Simulation summary

formula, symmetry, system, theory, longitudinal acoustic velocity (polycrystalline average) [km s⁻¹], shear sound speed (polycrystalline) [km s⁻¹], ΘD (elastic) [K]
AuGeSb, "F-43m, cubic", -, PET-OMat-S (machine-learned potential), 3.201, 0.842, 99.05
TiRuRhB, "F-43m, cubic", -, PET-OMat-S (machine-learned potential), 6.242, 2.893, 420.6
MoNi7, "Fm-3m, cubic", -, SevenNet-0 (machine-learned potential), 5.682, 2.647, 393.5
Sc4P3Bi, "Pm-3m, cubic", lattice parameters set to Y4P3Bi values, SOGGA11, 4.577, 2.893, 321.7